Simulation summary

compound & symmetry & system & expt. & theory & remark & result \\
\hline
InGa2N2As & P3m1 & +1.2% biaxial strain in the (10-10) plane & - & GGA-PBEsol & - & lowest optical phonon at the zone centre (negative if imaginary) 57.76 cm⁻¹ \\
4H-SnS2 & P63mc & at 4 GPa & SnS2 (CdI2 type (C6), P-3m1) at ambient pressure: smallest direct gap 2.88 eV (direct transition, optical absorption) & r²SCAN+D3(BJ) & - & calculated smallest direct gap 1.733 eV \\
orthorhombic Mo$_{6}$B$_{3}$C & Amm2 & ε$_{biax}$ = -0.5% in the (001) plane & - & OFR2 & - & volume 11.2 Å³/atom \\
cubic MgZrIrAl & F$\bar{4}$3m & keeping the MgZrIrIn lattice & - & PET-MAD-S 1.6 (machine-learned potential) & - & lowest optical phonon at the zone centre (negative if imaginary) 101.2 cm⁻¹ \\
TaNb3Mo4 & Pmmm & +0.8% uniaxial strain along [010] & - & r²SCAN+SOC & - & volume 16.7 Å³/atom \\
SrMgSe2 & R-3m & +0.5% biaxial strain in the (0001) plane & - & GGA-PBEsol & - & volume 24.9 Å³/atom \\
hexagonal LiBaAs & P$\bar{6}$m2 & - & - & AM05 & - & calculated band gap 0.56 eV \\
ScMnAsO & P4/nmm & +1% biaxial strain in the (001) plane & - & r²SCAN & without LO-TO splitting & top optical phonon 498 cm-1 \\
Si4GeSn3 & R3m & +2% biaxial strain in the (0001) plane, other dimensions held & - & r²SCAN & - & calculated band gap 0.00 eV \\
trigonal GaB$_{2}$N$_{2}$Sb & P3m1 & - & - & BEEF-vdW & - & volume 13.7 Å³/atom \\
KNaTa2O6 & Fm-3m & -3% biaxial strain in the (001) plane & - & GGA-PBEsol & without LO-TO splitting & top optical phonon 1047 cm-1 \\
monoclinic AuS & C2/m & ε$_{biax}$ = -1.5% in the (100) plane & - & r²SCAN+D3(BJ) & - & volume 21.5 Å³/atom \\
rhombohedral Sr$_{2}$PdCu & R3m & (11$\bar{2}$0) in-plane biaxial strain of -3%, no out-of-plane cell relaxation & - & mBEEF & - & density of states within about 0.2 eV of the Fermi level 0.645 states/eV per atom; mean Fermi velocity 4.791 10⁵ m/s \\
AlBN2 & Cm & at 3 GPa & - & r²SCAN+rVV10 & - & calculated smallest direct gap 4.108 eV \\
orthorhombic Y$_{2}$Mn$_{2}$Ga & Cmmm & - & - & GGA-PBEsol & - & calculated band gap 0.00 eV \\
tetragonal CuHg$_{2}$BS$_{4}$ & I$\bar{4}$ & - & - & r²SCAN+SOC & - & hole mass (harmonic mean over directions) 0.313 m_e \\